| crystal | symmetry | method | result |
|---|---|---|---|
| trigonal InNiKF6 | P-31c | r2SCAN+U | minimum nickel–fluorine bond distance d_min 2.02 Å; minimum indium–fluorine bond distance d_min 2.09 Å; minimum potassium–fluorine bond distance d_min 2.66 Å |
| cubic ZnAuAgTi | F-43m | r2SCAN | minimum silver–zinc bond distance d_min 2.75 Å; minimum titanium–silver bond distance d_min 2.75 Å; minimum titanium–gold bond distance d_min 2.75 Å |
| cubic GaIrSc2 | Fm-3m | r2SCAN | minimum scandium–gallium bond distance d_min 2.84 Å; minimum scandium–iridium bond distance d_min 2.84 Å |
| orthorhombic IrK2CsO2 | Pnnm | r2SCAN+rVV10 | minimum iridium–oxygen bond distance d_min 1.88 Å; minimum potassium–oxygen bond distance d_min 2.55 Å; minimum cesium–oxygen bond distance d_min 3.24 Å |
| monoclinic C12H10Br2CdN4S2 | C2/c | r2SCAN+rVV10 | minimum hydrogen–bromine bond distance d_min 2.69 Å |
| monoclinic UTl2LiCl6 | P2_1/c | r2SCAN+U | minimum lithium–chlorine bond distance d_min 2.58 Å; minimum uranium–chlorine bond distance d_min 2.76 Å; minimum thallium–chlorine bond distance d_min 3.21 Å |
| triclinic C24H19NO5S | P1 | r2SCAN+rVV10 | minimum carbon–hydrogen bond distance d_min 1.08 Å; minimum carbon–oxygen bond distance d_min 1.22 Å; minimum oxygen–nitrogen bond distance d_min 1.23 Å; minimum carbon–nitrogen bond distance d_min 1.30 Å; minimum C–C interatomic distance 1.35 Å; minimum carbon–sulfur bond distance d_min 1.70 Å |
| rhombohedral SnIn2SrO6 | R-3 | r2SCAN | minimum tin–oxygen bond distance d_min 2.09 Å; minimum indium–oxygen bond distance d_min 2.13 Å; minimum strontium–oxygen bond distance d_min 2.55 Å |
| hexagonal PtSr2Si3 | P6/mmm | r2SCAN | minimum platinum–silicon bond distance d_min 2.38 Å; minimum strontium–silicon bond distance d_min 3.33 Å |
| tetragonal Ir2RuHf | P4/mmm | r2SCAN | minimum hafnium–iridium bond distance d_min 2.78 Å; minimum ruthenium–iridium bond distance d_min 2.78 Å |
| cubic UScBa2O6 | Fm-3m | r2SCAN+U | minimum scandium–oxygen bond distance d_min 2.11 Å; minimum uranium–oxygen bond distance d_min 2.15 Å; minimum barium–oxygen bond distance d_min 3.01 Å |
| monoclinic GaSr2SbO6 | P2_1/c | r2SCAN | minimum gallium–oxygen bond distance d_min 1.98 Å; minimum antimony–oxygen bond distance d_min 1.98 Å; minimum strontium–oxygen bond distance d_min 2.55 Å |